lanthanum erbium sulfide LaErS<sub>3</sub> in No. 11 | r2SCAN shifted to the HSE06 gap | refractive index at 589 nm (nearly perpendicular to the ab plane) 2.74 | refractive index at 589 nm (along b) 2.75 | refractive index at 589 nm (at 7° from a) 2.77
neptunium niobium oxide NpNbO<sub>4</sub> in No. 15 | r2SCAN shifted to the HSE06 gap | refractive index at 589 nm (at 17° from c) 2.36 | refractive index at 589 nm (along b) 2.75 | refractive index at 589 nm (at 57° from a) 3.10
InCr(BF<sub>4</sub>)F<sub>2</sub> in No. 1 | r2SCAN+U shifted to the HSE06 gap | refractive index at 589 nm (at 40° from b) 1.53 | refractive index at 589 nm (at 41° from a) 1.57 | refractive index at 589 nm (at 34° from c) 1.67
M'-YTaO4 in P2/c | r2SCAN shifted to the HSE06 gap | refractive index at 589 nm (at 15° from c) 2.02 | refractive index at 589 nm (along b) 2.05 | refractive index at 589 nm (at 22° from a) 2.14
rubidium strontium neptunium sulfide Rb<sub>3</sub>Sr<sub>2</sub>NpS<sub>6</sub> in No. 12 | r2SCAN+rVV10 shifted to the HSE06 gap | refractive index at 589 nm (perpendicular to the ab plane) 2.18 | refractive index at 589 nm (at 43° from a) 2.29 | refractive index at 589 nm (at 42° from b) 2.32
BaCeBS<sub>4</sub> in No. 11 | r2SCAN shifted to the HSE06 gap | refractive index at 589 nm (at 54° from c) 2.22 | refractive index at 589 nm (along b) 2.23 | refractive index at 589 nm (at 35° from a) 2.27
zinc(II) sulfate (ZnSO<sub>4</sub>) in No. 63 | r2SCAN shifted to the HSE06 gap | refractive index at 589 nm (along a) 1.69 | refractive index at 589 nm (along b) 1.70 | refractive index at 589 nm (along c) 1.71 [measured: ZnSO4 (Pnma): refractive index = 1.658 (298 K)]
Ce2N2Se in P63/mmc | r2SCAN shifted to the HSE06 gap | refractive index at 589 nm (across c) 4.36 | refractive index at 589 nm (along c) 4.45
AgNiP<sub>4</sub>O<sub>12</sub> in No. 15 | r2SCAN+U shifted to the HSE06 gap | refractive index at 589 nm (at 15° from a) 1.67 | refractive index at 589 nm (along b) 1.84 | refractive index at 589 nm (at 12° from c) 1.87
sodium indium chromium bromide Na<sub>3</sub>In<sub>3</sub>CrBr<sub>8</sub> in No. 12 | r2SCAN+U+rVV10 shifted to the HSE06 gap | refractive index at 589 nm (at 11° from a) 1.94 | refractive index at 589 nm (along b) 1.95 | refractive index at 589 nm (at 21° from c) 2.03
anti-PbCl2-type dicesium sulfide | r2SCAN+rVV10 shifted to the HSE06 gap | refractive index at 589 nm (along a) 2.06 | refractive index at 589 nm (along b) 2.05 | refractive index at 589 nm (along c) 2.10
CsRbGeS3 in C2/m | r2SCAN+rVV10 shifted to the HSE06 gap | refractive index at 589 nm (along b) 1.93 | refractive index at 589 nm (at 12° from a) 2.04 | refractive index at 589 nm (at 48° from c) 2.06
Li4UO5 in I4/m | r2SCAN shifted to the HSE06 gap | refractive index at 589 nm (across c) 2.03 | refractive index at 589 nm (along c) 1.94
Mn<sub>3</sub>CrP<sub>6</sub>Te<sub>2</sub>O<sub>24</sub> in No. 1 | r2SCAN+U shifted to the HSE06 gap | refractive index at 589 nm (at 35° from b) 1.76 | refractive index at 589 nm (at 42° from a) 1.79 | refractive index at 589 nm (at 56° from c) 1.87
rubidium thallium plutonium oxide Rb<sub>2</sub>Tl<sub>3</sub>PuO<sub>6</sub> in No. 12 | r2SCAN shifted to the HSE06 gap | refractive index at 589 nm (at 4° from a) 2.38 | refractive index at 589 nm (along b) 2.40 | refractive index at 589 nm (nearly perpendicular to the ab plane) 2.49
cesium manganese indium chloride CsMnInCl<sub>6</sub> in No. 149 | r2SCAN+U+rVV10 shifted to the HSE06 gap | refractive index at 589 nm (across c) 1.70 | refractive index at 589 nm (along c) 1.69
C<sub>11</sub>H<sub>18</sub>O<sub>4</sub> in No. 2 | r2SCAN+rVV10 shifted to the HSE06 gap | refractive index at 589 nm (at 13° from a) 1.56 | refractive index at 589 nm (at 53° from b) 1.59 | refractive index at 589 nm (at 37° from c) 1.62
lithium lanthanum cerium nitride LiLaCe<sub>2</sub>N<sub>4</sub> in No. 63 | r2SCAN shifted to the HSE06 gap | refractive index at 589 nm (along a) 3.46 | refractive index at 589 nm (along b) 3.42 | refractive index at 589 nm (along c) 3.24
LaZrF7 in P21 | r2SCAN shifted to the HSE06 gap | refractive index at 589 nm (at 11° from a) 1.47 | refractive index at 589 nm (along b) 1.48 | refractive index at 589 nm (at 24° from c) 1.49
TiTa(PO4)3 in R3c | r2SCAN shifted to the HSE06 gap | refractive index at 589 nm (across c) 1.81 | refractive index at 589 nm (along c) 1.79
K<sub>2</sub>TiBr<sub>2</sub>Cl<sub>4</sub> in No. 139 | r2SCAN+rVV10 shifted to the HSE06 gap | refractive index at 589 nm (across c) 2.05 | refractive index at 589 nm (along c) 2.13
scandium uranium selenide ScUSe<sub>4</sub> in No. 10 | r2SCAN+rVV10 shifted to the HSE06 gap | refractive index at 589 nm (along a) 2.81 | refractive index at 589 nm (along b) 3.40 | refractive index at 589 nm (along c) 3.84
BiHgO<sub>2</sub>Cl in No. 11 | r2SCAN+rVV10 shifted to the HSE06 gap | refractive index at 589 nm (at 41° from a) 2.23 | refractive index at 589 nm (along b) 2.31 | refractive index at 589 nm (at 31° from c) 2.33
potassium gold iodide KAuI<sub>3</sub> in No. 14 | r2SCAN+rVV10 shifted to the HSE06 gap | refractive index at 589 nm (nearly perpendicular to the ab plane) 1.12 | refractive index at 589 nm (along b) 2.38 | refractive index at 589 nm (at 6° from a) 2.51